Simulation summary

Within TASK, C$_{2}$H$_{7}$NS (space group Cc, monoclinic) is found to have a harmonic average of the effective mass of holes over crystal directions of 1.566 m_e.